Simulation summary

## a free-standing (100) film of 6 cation layers cut from cubic (fluorite, Fm-3m) CeO2, at +2% biaxial strain, bare
r²SCAN+rVV10 results
remark: not checked against measurements
surface energy σ (mean of both faces, relative to the equally strained crystal): 1.9 J m-2
energy relative to the bulk cubic (fluorite, Fm-3m) phase without strain: 640.1 meV per cation
energy of the equally strained crystal that it was cut from relative to the bulk cubic (fluorite, Fm-3m) phase without strain: 39.7 meV per cation
abs(E_vac(top face) − E_vac(bottom face)): 0.00 eV

## slab model of the orthorhombic Pbcn HfO2 (101) surface (free-standing, 8 cation layers), indices for (a, b, c) = (4.9, 5.7, 5.2) Å, 2 H2O(ads) per 41 Å² on each side
r²SCAN on r²SCAN+rVV10 geometries results
remark: the same calculation in r2SCAN+rVV10 missed its lab check
surface energy σ (mean of both faces, relative to the crystal and free H2O at 0 K): 0.3 J m-2

## unsupported 8-cation-layer ZrO2 (101) slab cleaved from the monoclinic P21/c phase, double-sided H2O adsorption, 2 per side per 42 Å² cell
one-shot HSE06 on r²SCAN+rVV10 orbitals and geometries results
remark: the same calculation in r2SCAN+rVV10 missed its lab check
surface energy σ (mean of both faces, relative to the crystal and free H2O at 0 K): 0.3 J m-2
binding energy per adsorbed H2O relative to the pristine film (negative for favorable binding): -1.655 eV

## P-3m1 hexagonal La2O3 (0001) film, free-standing, 4 cation layers, indexing cell 3.9 × 3.9 × 6.1 Å, surface cell 2×2, NH3 coverage per face: 3 per 53 Å²
one-shot HSE06 on r²SCAN+rVV10 orbitals and geometries results
remark: not checked against measurements
surface energy σ (mean of both faces, relative to the crystal and free NH3 at 0 K): 0.4 J m-2
excess energy over bulk hexagonal (P-3m1) and gas-phase NH3 at 0 K: 152.9 meV per cation
binding energy per adsorbed NH3 relative to the pristine film (negative for favorable binding): -0.395 eV

## unsupported 6-cation-layer Hf0.5Zr0.5O2 (001) slab cleaved from the tetragonal P42/nmc phase, 3.6 x 3.6 x 5.2 Å reference cell for hkl, interleaved Hf and Zr planes, uncovered surfaces
HSE06 on r²SCAN+rVV10 geometries results
remark: not checked against measurements; it may have no barrier to the lower form; only metastable
surface energy σ (mean of both faces): 1.3 J m-2
total energy relative to the bulk m-phase (P21/c): 470.5 meV per cation
abs(E_vac(top face) − E_vac(bottom face)): 0.00 eV

## Co in P63/mmc, (20-21) surface, unreconstructed, terrace ending in a close pair of planes, vicinal to (10-11), second lowest-energy edge termination in PBEsol, whose least coordinated atom is Co with 6 neighbours
LDA on rescaled PBEsol geometries results
remark: not checked against measurements
surface energy σ: 3.5 J m-2
observed: Co (Fm-3m): mean surface energy = 2.282 J/m² (high temperature, near melting point)

## Pbcn GeO2 (001) slab model (α-PbO2 prototype, 4 cation layers, no substrate), indices defined for lattice constants 4.3, 5.3, 4.8 Å, nothing adsorbed
r²SCAN on r²SCAN+rVV10 geometries results
remark: not checked against measurements
surface energy σ (mean of both faces): 1.4 J m-2
total energy minus that of the bulk rutile (P42/mnm) phase: 616.1 meV per cation